Calculated properties

low-density amorphous structure of InGaZnO4 at 5.53 grams per cubic centimetre, O atom (bonded to 3 In; 2.63 Å from the defect) at an O vacancy holding one H (charge -1; as H on metal; the missing O was bonded to 2 In and 1 Zn; nearest metals Zn at 1.7 Å, In at 1.7 Å, In at 2.3 Å, Zn at 3.2 Å and In at 3.3 Å)
functional: LAK on r2SCAN geometries
remark: such values missed their lab check; a learned potential made the glass; metals trap two of the electrons, and in HSE06 such forms are almost never as stable as charge +1; the sign means little, as η is near 1
electric quadrupole coupling constant C_Q of the O-17 nucleus: 3.19 MHz